DFT results

compound; symmetry; functional; remark; net magnetic moment μ [μ_B/atom]
strontium lutetium oxide (SrLu2O4); Fd-3m; r2SCAN meta-GGA; -; 0.00
Se1 Te1 W1; P-3m1; vdW-DF-cx; -; 0.00
LiSr3NbO6; R-3c; r2SCAN meta-GGA; -; 0.00
B2 Ga1 In1 O6; R-3; r²SCAN+rVV10; -; 0.00
Ba3Ca3IrPt2; P-62m; r2SCAN meta-GGA; -; 0.00
intermetallic ReMn2Rh3; P4/mmm; r2SCAN meta-GGA; -; 0.00
scheelite-type PbWO4; I41/a; r2SCAN meta-GGA; -; 0.00
tetragonal NdVO4; -; r2SCAN meta-GGA; 4f moments left out; 0.00
Bi7CdO6Cl11; P-1; r2SCAN meta-GGA; -; 0.00
actinium copper selenide (AcCuSe2); Pnma; r2SCAN meta-GGA; -; 0.00
silver aluminum oxide (AgAlO2); P63/mmc; r²SCAN+rVV10; -; 0.00
NaBaAl4O6N; P31c; r2SCAN meta-GGA; -; 0.00
Ca1 H1 N1; Pnma; r2SCAN meta-GGA; -; 0.00
intermetallic Y3Sc3CoNi2; P-62m; r2SCAN meta-GGA; the magnetic order is undecided; 0.07
ThOSe; P4/nmm; r2SCAN meta-GGA; -; 0.00
Cs2(HF2)I; P4/mbm; r²SCAN+rVV10; -; 0.00